Computed values

tetragonal ordered AuGa0.5Al0.5S2(110) slab (space group I-4); r²SCAN (remark: perhaps lowered by a distortion); γ_surf 0.2 J m⁻²
Ta4Nb4Ru (space group I4/mmm); r²SCAN; formation energy per atom -0.2 eV atom⁻¹